Simulation summary

MgTiCuIn, (110) thin film, ~11 Å thick, outermost In replaced by Sn / DFT (r2SCAN) (remark: doubtful) / workfunction 4.0 eV
TiRh2, (010) film, about 12 Å thick, with Ta for the outermost Ti / DFT (r2SCAN) / workfunction 4.9 eV
YScIr (Pnma, No. 62), (001)-oriented surface, 12.8 Å thick film / DFT (r2SCAN) / workfunction 3.0 eV
SrIrCuZn (R3m, No. 160), (11-20)-oriented surface, 4.3 Å thick film / mBEEF / workfunction 3.8 eV